DFT results

Si0.5Ge0.5(100)-(2×1) with the dangling bond of each dimer atom saturated by one H, reaction SiH3Me → SiH2Me* + H* (opening one of the surface's Si-Ge bonds; SiH3Me = methylsilane), A = 1.22 nm² per cell; r²SCAN+rVV10 (remark: one random arrangement of the alloy); Si–Ge separation at the saddle point for the bond that forms: 3.57 angstrom; H–Si separation at the saddle point for the bond that forms: 1.69 angstrom; d_TS(Si–H) of the bond cleaved in the reaction: 1.56 angstrom; d_TS(Ge–Si) of the bond cleaved in the reaction: 3.48 angstrom; lower bound for the imaginary normal-mode frequency of the first-order saddle point: 110 cm-1; ZPE contribution to the energy of the transition state measured from the separated reactants: -0.02 eV
clean Ge(001)-2x1 with its in-plane lattice constant changed by −3.0%, reaction SiH2Cl2(g) → SiHCl2* + H* (dissociative adsorption) at the two atoms of one dimer (bare Ge and bare Ge), A = 2.41 nm² per surface cell; r²SCAN+rVV10; TS distance between the Si and Ge atoms that become bonded: 2.81 angstrom; TS distance between the H and Ge atoms that become bonded: 1.80 angstrom; TS bond length of the Si–H bond that is cleaved: 1.62 angstrom; lower bound on the size of the imaginary frequency along the reaction coordinate at the TS: 152 cm-1